DFT results

The (110) surface of Ti3Sn2Sb2 (space group C2/m) (8.0 Å film) was studied in PBE+SOC, where its density of states within about 0.2 eV of the Fermi energy equals 0.928 states/eV per atom. Within DFT (LDA), the (1 1 0) facet of TiN (slab thickness = 7.5 Å) is found to have a density of states within about 0.2 eV of the Fermi energy of 0.512 states/eV per atom. Within PW91, a (110)-oriented film of Al2RhRu (roughly 10 angstroms thick) is found to have a density of states within about 0.2 eV of the Fermi energy of 0.587 states/eV per atom. Within DFT-PBEsol, the (110) surface of MgAg2Al (space group Fm-3m) (9.2 Å film) is found to have a density of states within about 0.2 eV of the Fermi energy of 0.348 states/eV per atom. The (110) surface of L10 NiFe (space group P4/mmm) (10.7 Å film) was studied in DFT-PBEsol, where its density of states within about 0.2 eV of the Fermi energy equals 0.856 states/eV per atom and its max. atomic spin moment ms equals 2.975 Bohr magnetons. The (001) surface of MnCoSi (space group Pnma) (13.6 Å film) was studied in DFT-PBE, where its density of states within about 0.2 eV of the Fermi energy equals 0.759 states/eV per atom, its spin polarization near EF equals -44.47 % and its max. atomic spin moment ms equals 3.641 Bohr magnetons. Within DFT-PBEsol, the (1 0 0) facet of Pb2SnCGe2 (space group I-4m2, No. 119) (slab thickness = 8.3 Å) (remark: doubtful) is found to have a density of states within about 0.2 eV of the Fermi energy of 0.308 states/eV per atom. A (010)-oriented film of TiGe2 (roughly 11 angstroms thick) was studied in DFT-r2SCAN, where its density of states within about 0.2 eV of the Fermi energy equals 0.488 states/eV per atom. Within DFT-PBE, the (11-20) facet of ZrBaO2 (space group R3m, No. 160) (slab thickness = 3.7 Å) is found to have a density of states within about 0.2 eV of the Fermi energy of 0.661 states/eV per atom. Within DFT-r2SCAN, the (0 0 1) facet of CuAg (space group C2/m, No. 12) (slab thickness = 8.6 Å) is found to have a density of states within about 0.2 eV of the Fermi energy of 0.299 states/eV per atom. The (001) surface of CuAl4 (space group C2/m) (17.8 Å film) was studied in DFT-r2SCAN, where its density of states within about 0.2 eV of the Fermi energy equals 0.329 states/eV per atom. Within DFT-PBE, the (1 1 0) facet of B2 LaMg (space group Pm-3m, No. 221) (slab thickness = 8.4 Å) is found to have a density of states within about 0.2 eV of the Fermi energy of 1.094 states/eV per atom. Within DFT-PBEsol, the (0 1 0) facet of Zr3CN2 (space group Immm, No. 71) (slab thickness = 6.9 Å) is found to have a density of states within about 0.2 eV of the Fermi energy of 0.299 states/eV per atom. Within DFT (LDA), the (001) surface of CdO (space group Fm-3m) (7.0 Å film) is found to have a density of states within about 0.2 eV of the Fermi energy of 0.066 states/eV per atom. PtNiGe2 (space group P21/m) was studied in DFT-PBEsol, where its density of states within about 0.2 eV of the Fermi energy equals 0.365 states/eV per atom. The (100) surface of RhAuPb4 (space group I422) (7.1 Å film) was studied in DFT-PBEsol, where its density of states within about 0.2 eV of the Fermi energy equals 0.545 states/eV per atom. Within DFT-PBE, MoW2 (space group Cmmm, No. 65) is found to have a density of states within about 0.2 eV of the Fermi energy of 0.526 states/eV per atom. Within RPBE, a (001) film of VSi2 (about 10 Å thick) is found to have a density of states within about 0.2 eV of the Fermi energy of 0.772 states/eV per atom. The (1 1 1) facet of L12 CuAu3 (slab thickness = 6.9 Å) was studied in DFT-PBE, where its density of states within about 0.2 eV of the Fermi energy equals 0.430 states/eV per atom. Within DFT-PBE, the (11-20) surface of NiSnSb2 (space group R3m) (6.3 Å film) is found to have a density of states within about 0.2 eV of the Fermi energy of 0.835 states/eV per atom. The (1 1 0) facet of Cu (slab thickness = 5.0 Å) was studied in DFT-PBEsol, where its density of states within about 0.2 eV of the Fermi energy equals 0.350 states/eV per atom. The (1 0 0) facet of epsilon-SnCu3 (space group Pmmn, No. 59) (slab thickness = 6.4 Å) was studied in DFT-r2SCAN, where its density of states within about 0.2 eV of the Fermi energy equals 0.361 states/eV per atom. Within DFT-PBEsol, Co3Al4 (space group C2/m) is found to have a density of states within about 0.2 eV of the Fermi energy of 0.890 states/eV per atom. Within DFT-PBEsol, the (0 1 0) facet of CrB4 (space group Pnnm, No. 58) (slab thickness = 10.9 Å) is found to have a density of states within about 0.2 eV of the Fermi energy of 0.300 states/eV per atom.